Computed values

| crystal | system | theory | result |
|---|---|---|---|
| CoCl₄(OH)²⁻ (aq) | trigonal bipyramidal, quintet | B3LYP-D4/C-PCM with 12 explicit outer waters | average first-shell Co–Cl distance 2.369 Å; average cobalt–hydroxide bond distance 1.864 Å; number of solute–H···OH₂ hydrogen bonds to the outer waters 0.00; number of hydrogen bonds donated to the solute by outer-shell water molecules 7 |
| monocation [CoCl(H₂O)₅]⁺ in water solution | octahedral, quartet | B3LYP-D4/C-PCM with 12 explicit outer waters | average first-shell Co–Cl distance 2.493 Å; mean Co–O(H2O) bond length 2.145 Å; number of solute–H···OH₂ hydrogen bonds to the outer waters 10; number of hydrogen bonds donated to the solute by outer-shell water molecules 7 |